Calculated properties

Task: estimate the PBEsol+SOC result for Fe at the Mn position (Fe(Mn)) in lithium manganese silicate (Li2MnSiO4) (space group Pmn2_1) (1 in 4).
Answer: net spin moment of the cell 19 μB, largest spin moment on one atom 4.381 μB and largest orbital moment on one atom, in size 0.121 μB

Q: What does PBEsol give for Dy at the Gd position (Dy(Gd)) in orthorhombic gadolinium aluminate (25% Dy)?
A: The net spin moment of the cell is 26 μB and the largest spin moment on one atom is 6.791 μB.

Task: estimate the PBEsol result for Be at the Al position (Be(Al)) (site 2 of 2) in monocalcium aluminate (CaAl2O4) (space group P2_1/m) (1 in 8) (remark: doubtful).
Answer: net spin moment of the cell 0.303 μB and largest spin moment on one atom 0.083 μB

Q: What does PBEsol+D3(BJ) give for Pb at the Al position (Pb(Al)) in aluminum oxide (Al2O3) (space group Pbcn) (1 in 16)?
A: The net spin moment of the cell is 0.926 μB and the largest spin moment on one atom is 0.255 μB.

Task: estimate the vdW-DF result for a neutral N vacancy in Al4NP2As (space group Pmm2) (32-atom cell).
Answer: net spin moment of the cell 0.998 μB and largest spin moment on one atom 0.147 μB

Task: estimate the mTASK result for a neutral interstitial Li atom (Li(i)) in stillwellite-type lead borophosphate (24-atom cell).
Answer: net spin moment of the cell 0.998 μB and largest spin moment on one atom 0.230 μB

Task: estimate the TASK result for As substituting for Se (site 2 of 3) in Cd7Se6Te (space group I-4m2) (1 in 12) (remark: doubtful).
Answer: net spin moment of the cell 0.418 μB and largest spin moment on one atom 0.139 μB

Task: estimate the PBEsol result for a neutral Mn antisite on the Cl site (Mn(Cl)) (site 2 of 2) in sodium lead manganese chloride (Na2PbMnCl6) (space group R3) (30-atom cell).
Answer: net spin moment of the cell 19 μB and largest spin moment on one atom 4.400 μB

Task: estimate the r2SCAN result for C at the P position (C(P)) (site 1 of 2) in In2Al2NP3 (space group Pmm2) (1 in 12) (remark: doubtful: the moment doesn't fit the electron count, so bands are partly filled on this k-mesh).
Answer: net spin moment of the cell 0.724 μB and largest spin moment on one atom 0.101 μB

Q: What does mTASK give for Hg at the Ga position (Hg(Ga)) (site 1 of 3) in monoclinic gallium telluride (1 in 18) (remark: doubtful)?
A: The net spin moment of the cell is 0.355 μB and the largest spin moment on one atom is 0.041 μB.

Task: estimate the r2SCAN+D3(BJ) result for substitutional Zn on the B site (site 2 of 2) in orthorhombic CaB<sub>4</sub>O<sub>7</sub> (space group #31) (1 in 16).
Answer: net spin moment of the cell 1 μB and largest spin moment on one atom 0.314 μB

Task: estimate the LDA result for the neutral N vacancy (V(N)) (next to 1 Al and 3 Ga) in Ga5AlN4P2 (space group P3) (36-atom cell) (remark: doubtful).
Answer: net spin moment of the cell 0.160 μB and largest spin moment on one atom 0.044 μB

Q: What does r2SCAN give for a neutral Au vacancy in YAuO2 (space group R-3m) (28-atom cell) (remark: doubtful)?
A: The net spin moment of the cell is 1 μB.

Q: What does LDA give for Sn at the Bi position (Sn(Bi)) (site 1 of 4) in bismuth oxide (Bi3O5) (space group P-1) (1 in 12)?
A: The net spin moment of the cell is 0.999 μB and the largest spin moment on one atom is 0.156 μB.

Q: What does LDA give for a neutral O vacancy (site 2 of 2) in CuP2O4H4 (space group P21/c) (44-atom cell)?
A: The net spin moment of the cell is 0.000 μB and the largest spin moment on one atom is 0.000 μB.

Task: estimate the r2SCAN result for the neutral P vacancy (V(P)) in CaP2O4H4 (space group C2/c) (44-atom cell).
Answer: net spin moment of the cell 1 μB and largest spin moment on one atom 0.139 μB